Calculated properties

ωB97M-V/SMD//B3LYP-D4 with no outer waters gives the water-solvated [VOF3(H2O)2] complex (distorted octahedral, singlet) a V–F Wiberg bond index (min) of 0.70, a WBI_max(V–F) of 0.75, a Wiberg bond order between V and the oxo ligand of 2.14, a lowest V–H2O bond order (Wiberg) of 0.14 and a maximum V–OH₂ Wiberg bond index of 0.29. ωB97M-V/SMD//B3LYP-D4 with no outer waters gives the [VO2F2(OH)]²⁻ anion in water (trigonal bipyramidal, singlet) a V–F Wiberg bond index (min) of 0.44, a WBI_max(V–F) of 0.48, a Wiberg bond order between V and the oxo ligand of 1.67 and a WBI of the V–O(hydroxide) bond of 0.57. ωB97M-V/SMD//B3LYP-D4 with no outer waters gives the water-solvated [VF3(OH)(H2O)2] complex (distorted octahedral, doublet) a V–F Wiberg bond index (min) of 0.71, a WBI_max(V–F) of 0.73, a WBI of the V–O(hydroxide) bond of 0.98, a lowest V–H2O bond order (Wiberg) of 0.21 and a maximum V–OH₂ Wiberg bond index of 0.26.